MnFeRu2 [Ama2] by GGA-PBEsol => bulk modulus B0 239 GPa
Sc₂IrO₆ [P321, #150] by r²SCAN => bulk modulus B0 172 GPa